Computed values

According to vdW-DF3-opt1, Ti2Zr2MoC5 (No. 160) has a D(E) averaged from about 0.4 eV below to about 0.4 eV above EF of 0.275 states/eV per atom.

According to GGA-PBEsol, neutral iridium on the lanthanum site (Ir_La) in LaIrGe2Si (No. 107) (supercell size: 25 atoms) has a D(E) averaged from about 0.4 eV below to about 0.4 eV above EF of 0.329 states/eV per atom.

According to HSE, neutral magnesium on the gallium site (Mg_Ga) in Mg3Y3PdGa2 (No. 157) (supercell size: 27 atoms) has a D(E) averaged from about 0.4 eV below to about 0.4 eV above EF of 0.575 states/eV per atom.

At the HISS level, Ta substituting for Hf (next to 6 C) in HfZrCN (P3m1) (1 in 8) shows a D(E) averaged from about 0.4 eV below to about 0.4 eV above EF of 0.216 states/eV per atom.

According to HSE, La3RhPt2In3 (No. 157) has a D(E) averaged from about 0.4 eV below to about 0.4 eV above EF of 0.590 states/eV per atom.

According to r2SCAN+rVV10, a chlorine dopant on a tellurium site (Cl_Te) in NbMoSe2Te2 (No. 187) (1 out of 8) (remark: doubtful: the cells may differ in a second way, such as a distortion that only some of them made, so their differences needn't come from the stated change) has a D(E) averaged from about 0.4 eV below to about 0.4 eV above EF of 0.378 states/eV per atom.

According to rVV10, a hafnium dopant on a titanium site (Hf_Ti) in Ti2PS2 (No. 166) (1 out of 14) has a D(E) averaged from about 0.4 eV below to about 0.4 eV above EF of 0.486 states/eV per atom.

According to HSE12, a neutral missing titanium atom (v_Ti) (6-fold site) in Ti3InN2 (No. 194) (supercell size: 48 atoms) has a D(E) averaged from about 0.4 eV below to about 0.4 eV above EF of 0.366 states/eV per atom.

According to LDA, Sn5Ge3Si4 (No. 6) has a D(E) averaged from about 0.4 eV below to about 0.4 eV above EF of 0.088 states/eV per atom.

At the r2SCAN+rVV10 level, a silicon dopant on an aluminum site (Si_Al) (next to 6 Al, 3 Co, 2 Rh and 3 Ru) in RuRhCoAl3 (No. 156) (1 out of 18) shows a D(E) averaged from about 0.4 eV below to about 0.4 eV above EF of 0.217 states/eV per atom.

According to WC, Sc2Rh5ZnB2 (No. 127) has a D(E) averaged from about 0.4 eV below to about 0.4 eV above EF of 0.367 states/eV per atom.

At the r²SCAN level, an iridium dopant on a tantalum site (Ir_Ta) in α-tantalum hemicarbide (dopant: Ir, 8.33%) shows a D(E) averaged from about 0.4 eV below to about 0.4 eV above EF of 0.317 states/eV per atom.

At the rev-vdW-DF2 level, YCuAl2 (C2/m) shows a D(E) averaged from about 0.4 eV below to about 0.4 eV above EF of 0.525 states/eV per atom.

At the HSE level, a bismuth dopant on a tin site (Bi_Sn) in CdSn2Te3 (No. 139) (1 out of 10) shows a D(E) averaged from about 0.4 eV below to about 0.4 eV above EF of 0.147 states/eV per atom.

According to r²SCAN, Pd5Sn (No. 155) has a D(E) averaged from about 0.4 eV below to about 0.4 eV above EF of 0.685 states/eV per atom, a GH of 44.91 GPa, a VRH-averaged elastic modulus E of 124.0 GPa, a single-crystal elastic constant C11 of 245.2 GPa, a single-crystal elastic constant C12 of 158.1 GPa and a single-crystal elastic constant C13 of 120.8 GPa.

At the HSEsol level, Rh6Mg4InGa (No. 139) shows a D(E) averaged from about 0.4 eV below to about 0.4 eV above EF of 0.288 states/eV per atom and a formation energy referenced to the P4/mmm phases of Rh3Mg2In and Rh3Mg2Ga of 18.17 meV/atom.

According to GGA-PBEsol, Ca5PdGa2 (No. 69) has a D(E) averaged from about 0.4 eV below to about 0.4 eV above EF of 0.774 states/eV per atom.

According to r2SCAN+SOC, MgYAg2 (P4/mmm) has a D(E) averaged from about 0.4 eV below to about 0.4 eV above EF of 0.544 states/eV per atom.

At the LDA level, a neutral missing silicon atom (v_Si) in ScNb2Si2 (No. 127) (supercell size: 30 atoms) shows a D(E) averaged from about 0.4 eV below to about 0.4 eV above EF of 0.677 states/eV per atom.

According to r²SCAN, a neutral Al-on-Co antisite (6-fold site) in Co2Al5 (P63/mmc) (28-atom cell) has a D(E) averaged from about 0.4 eV below to about 0.4 eV above EF of 0.305 states/eV per atom.

At the LDA level, a neutral missing selenium atom (v_Se) (next to 4 Mo) in Chevrel-phase NaMo6Se8 (supercell size: 30 atoms) shows a D(E) averaged from about 0.4 eV below to about 0.4 eV above EF of 0.462 states/eV per atom.

At the HSE level, Fe2NiP (No. 1) shows a D(E) averaged from about 0.4 eV below to about 0.4 eV above EF of 0.345 states/eV per atom, a spin polarisation near the Fermi level of -34.60 % and a maximum local spin moment of 3.058 μB.

According to GGA-PBEsol, La2Au4GaSi3 (No. 21) has a D(E) averaged from about 0.4 eV below to about 0.4 eV above EF of 0.360 states/eV per atom.

According to r2SCAN+D3(BJ), a zinc dopant on a tantalum site (Zn_Ta) (site 2 of 2) in 4Hb-tantalum disulfide (1 out of 12) has a D(E) averaged from about 0.4 eV below to about 0.4 eV above EF of 0.455 states/eV per atom.